First-principles data

According to r2SCAN+rVV10, BaCaZnP$_2$ (Cmc2$_1$, No. 36) has a shear modulus of 34.6 GPa, a Young's modulus of 85.6 GPa, a Poisson ratio of 0.24, a density of 4.13 g/cm³, a hydrostatic bulk modulus of 52.6 GPa and a universal anisotropy index of 0.45.
At the r2SCAN level, MnCo$_6$Al$_5$ (Cmmm, No. 65) shows a shear modulus of 114 GPa, a Young's modulus of 282 GPa, a Poisson ratio of 0.24, a density of 6.58 g/cm³, a hydrostatic bulk modulus of 178 GPa and a universal anisotropy index of 0.98.
At the r2SCAN level, Ti$_3$SnN (Cmcm, No. 63) shows a shear modulus of 70.1 GPa, a Young's modulus of 182 GPa, a Poisson ratio of 0.29, a density of 6.14 g/cm³, a hydrostatic bulk modulus of 144 GPa and a universal anisotropy index of 0.62.
According to r2SCAN, ScZr$_2$NbZn$_8$ (R3m, No. 160) has a shear modulus of 69.4 GPa, a Young's modulus of 173 GPa, a Poisson ratio of 0.25, a density of 7.25 g/cm³, a hydrostatic bulk modulus of 115 GPa and a universal anisotropy index of 0.00.
At the r2SCAN level, LaNi$_9$Si$_4$ (I4/mcm, No. 140) shows a shear modulus of 69.9 GPa, a Young's modulus of 187 GPa, a Poisson ratio of 0.34, a density of 7.50 g/cm³, a hydrostatic bulk modulus of 193 GPa and a universal anisotropy index of 0.30.
According to r2SCAN, Y$_2$Pt$_3$ZnSi$_4$ (P$\bar{4}$m2, No. 115) has a shear modulus of 55.1 GPa, a Young's modulus of 147 GPa, a Poisson ratio of 0.34, a density of 9.13 g/cm³, a hydrostatic bulk modulus of 151 GPa and a universal anisotropy index of 0.36.
At the r2SCAN level, D022 VNi$_3$ shows a shear modulus of 110 GPa, a Young's modulus of 287 GPa, a Poisson ratio of 0.30, a density of 8.68 g/cm³, a hydrostatic bulk modulus of 241 GPa and a universal anisotropy index of 0.97.
According to r2SCAN+rVV10, Th(C2O4)2·4H2O (C2/c) has a shear modulus of 13.4 GPa, a Young's modulus of 35.7 GPa, a Poisson ratio of 0.33, a density of 3.17 g/cm³, a hydrostatic bulk modulus of 31.5 GPa and a universal anisotropy index of 5.5.
According to r2SCAN+U, Bi$_2$MnCrO$_6$ (P1, No. 1) has a shear modulus of 62.6 GPa, a Young's modulus of 159 GPa, a Poisson ratio of 0.27, a density of 8.37 g/cm³, a hydrostatic bulk modulus of 108 GPa and a universal anisotropy index of 0.51.
At the r2SCAN level, V8CN2 (C2/m) shows a shear modulus of 108 GPa, a Young's modulus of 283 GPa, a Poisson ratio of 0.31, a density of 6.02 g/cm³, a hydrostatic bulk modulus of 245 GPa and a universal anisotropy index of 0.32.
At the r2SCAN level, WPd2Pt3 (Cmmm) shows a shear modulus of 99.1 GPa, a Young's modulus of 263 GPa, a Poisson ratio of 0.33, a density of 18 g/cm³, a hydrostatic bulk modulus of 255 GPa and a universal anisotropy index of 0.31.
According to r2SCAN, Mo$_2$Cr (Cmcm, No. 63) has a shear modulus of 118 GPa, a Young's modulus of 299 GPa, a Poisson ratio of 0.26, a density of 9.32 g/cm³, a hydrostatic bulk modulus of 210 GPa and a universal anisotropy index of 0.37.
According to r2SCAN, Ru$_3$Ge$_7$ (Im$\bar{3}$m, No. 229) has a shear modulus of 30.6 GPa, a Young's modulus of 85.9 GPa, a Poisson ratio of 0.40, a density of 8.25 g/cm³, a hydrostatic bulk modulus of 147 GPa and a universal anisotropy index of 3.4.
At the r2SCAN level, Tb4ZrAl15 (R-3m) shows a shear modulus of 67.5 GPa, a Young's modulus of 161 GPa, a Poisson ratio of 0.19, a density of 5.02 g/cm³, a hydrostatic bulk modulus of 86.2 GPa and a universal anisotropy index of 0.09.
At the r2SCAN level, Ta6Mn5Fe (Immm) shows a shear modulus of 115 GPa, a Young's modulus of 298 GPa, a Poisson ratio of 0.30, a density of 13.9 g/cm³, a hydrostatic bulk modulus of 246 GPa and a universal anisotropy index of 0.33.
According to r2SCAN+rVV10, C$_9$H$_{15}$GdO$_{12}$ (Cc, No. 9) has a shear modulus of 14.1 GPa, a Young's modulus of 38.2 GPa, a Poisson ratio of 0.36, a density of 2.58 g/cm³, a hydrostatic bulk modulus of 35.7 GPa and a universal anisotropy index of 19.
According to r2SCAN, ordered Ta$_{0.5}$Nb$_{0.5}$O$_2$ (C2/m, No. 12) has a shear modulus of 63.8 GPa, a Young's modulus of 172 GPa, a Poisson ratio of 0.35, a density of 6.90 g/cm³, a hydrostatic bulk modulus of 186 GPa and a universal anisotropy index of 0.79.
According to r2SCAN+U, BaVSi2O7 (Cmcm) has a shear modulus of 55.0 GPa, a Young's modulus of 140 GPa, a Poisson ratio of 0.27, a density of 4.07 g/cm³, a hydrostatic bulk modulus of 94.1 GPa and a universal anisotropy index of 1.2. Experiment gives BaVSi2O7 (suzukiite) a density of 4 g/cm³.
According to r2SCAN, Ca$_3$ZnGe$_5$O$_{14}$ (P321, No. 150) has a shear modulus of 36.6 GPa, a Young's modulus of 98.3 GPa, a Poisson ratio of 0.34, a density of 4.55 g/cm³, a hydrostatic bulk modulus of 102 GPa and a universal anisotropy index of 0.66.
According to r2SCAN, Th$_3$P$_4$ (trithorium tetraphosphide) (I$\bar{4}$3d, No. 220) has a shear modulus of 60.2 GPa, a Young's modulus of 153 GPa, a Poisson ratio of 0.27, a density of 8.34 g/cm³, a hydrostatic bulk modulus of 111 GPa and a universal anisotropy index of 0.01. Experiment gives it a density of 8.44 g/cm³ (cubic, 298 K) and a bulk modulus of 126 GPa.
At the r2SCAN+rVV10 level, Er$_6$NiI$_{10}$ (P$\bar{1}$, No. 2) shows a shear modulus of 16.4 GPa, a Young's modulus of 40.0 GPa, a Poisson ratio of 0.22, a density of 6.48 g/cm³, a hydrostatic bulk modulus of 23.1 GPa and a universal anisotropy index of 0.31.
At the r2SCAN level, Tb3Zn11 (Immm) shows a shear modulus of 44.3 GPa, a Young's modulus of 113 GPa, a Poisson ratio of 0.28, a density of 8.14 g/cm³, a hydrostatic bulk modulus of 85.3 GPa and a universal anisotropy index of 0.96.
At the r2SCAN level, antiperovskite Mn3PdN (Pm-3m) shows a shear modulus of 76.4 GPa, a Young's modulus of 193 GPa, a Poisson ratio of 0.26, a density of 7.52 g/cm³, a hydrostatic bulk modulus of 136 GPa and a universal anisotropy index of 0.01.
According to r2SCAN, TlP5 (Pmc21) has a shear modulus of 14.3 GPa, a Young's modulus of 35.8 GPa, a Poisson ratio of 0.25, a density of 4.18 g/cm³, a hydrostatic bulk modulus of 19.3 GPa and a universal anisotropy index of 5.6.
At the r2SCAN level, TiAgZn6 (P4/mmm) shows a shear modulus of 48.2 GPa, a Young's modulus of 125 GPa, a Poisson ratio of 0.30, a density of 7.73 g/cm³, a hydrostatic bulk modulus of 105 GPa and a universal anisotropy index of 0.80.
According to r2SCAN, Zr3RhAu2Zn3 (P-62m) has a shear modulus of 54.2 GPa, a Young's modulus of 144 GPa, a Poisson ratio of 0.33, a density of 10.2 g/cm³, a hydrostatic bulk modulus of 136 GPa and a universal anisotropy index of 0.36.
At the r2SCAN level, Zr2CuC (Cmcm) shows a shear modulus of 39.8 GPa, a Young's modulus of 110 GPa, a Poisson ratio of 0.38, a density of 6.88 g/cm³, a hydrostatic bulk modulus of 152 GPa and a universal anisotropy index of 18.
According to r2SCAN, Ti$_2$CrCoIr$_2$Ga$_2$ (P$\bar{4}$m2, No. 115) has a shear modulus of 96.5 GPa, a Young's modulus of 248 GPa, a Poisson ratio of 0.29, a density of 10.9 g/cm³, a hydrostatic bulk modulus of 193 GPa and a universal anisotropy index of 0.92.
According to r2SCAN+rVV10, Ca$_{11}$InSb$_9$ (Iba2, No. 45) has a shear modulus of 26.5 GPa, a Young's modulus of 65.4 GPa, a Poisson ratio of 0.24, a density of 4.43 g/cm³, a hydrostatic bulk modulus of 41.0 GPa and a universal anisotropy index of 0.11. Experiment gives it a density of 4.38 g/cm³ (orthorhombic, X-ray density).
According to r2SCAN, Ti$_4$C$_3$As (P6$_3$/mmc, No. 194) has a shear modulus of 118 GPa, a Young's modulus of 299 GPa, a Poisson ratio of 0.27, a density of 5.38 g/cm³, a hydrostatic bulk modulus of 214 GPa and a universal anisotropy index of 0.48.
According to r2SCAN, junitoite (CaZn$_2$Si$_2$O$_7$·H$_2$O) has a shear modulus of 42.4 GPa, a Young's modulus of 112 GPa, a Poisson ratio of 0.32, a density of 3.53 g/cm³, a hydrostatic bulk modulus of 101 GPa and a universal anisotropy index of 0.06. Experiment gives CaZn2Si2O7(H2O) (junitoite) a density of 3.5 g/cm³ (specific gravity of mineral).
At the r2SCAN+rVV10 level, KLi(NH$_2$)$_2$ (Pnma, No. 62) shows a shear modulus of 14.8 GPa, a Young's modulus of 37.6 GPa, a Poisson ratio of 0.27, a density of 1.72 g/cm³, a hydrostatic bulk modulus of 26.8 GPa and a universal anisotropy index of 0.59.